Compound & Space group & Functional & Result \\
\hline
FrAuS & Cmcm & PBE0 & theoretical minimum direct band gap 2.906 eV \\
Mg2CuPt3Zn6 & Imm2 & HSEsol & volume 15.7 Å^3/atom \\